We ran r²SCAN+rVV10 on a polar o-phase (Pca21) Hf0.5Zr0.5O2 (011) film with 12 layers of metal ions and vacuum on both sides (P ∥ c, alternating Hf/Zr planes, 1 × (OH⁻ on the P+ face, H⁺ on the P− face) adsorbed per 37 Å²) (remark: not checked against measurements; sensitive to the arrangement of H; the k-mesh can miss a band edge) and found that its electron affinity (from the bulk band edge, polarization's positive face) is 2.88 eV and its electron affinity (from the bulk band edge, polarization's negative face) is 1.49 eV.
When a polar o-phase (Pca21) HfO2 (010) film with 4 layers of metal ions and vacuum on both sides (c as the polar axis, uptake of 2 H2O per surface in a 26 Å² cell) is calculated with HSE06 on r²SCAN+rVV10 geometries (remark: not checked against measurements; sensitive to the arrangement of H; the k-mesh can miss a band edge), the electron affinity (from the bulk band edge, mean of both faces) is 1.87 eV.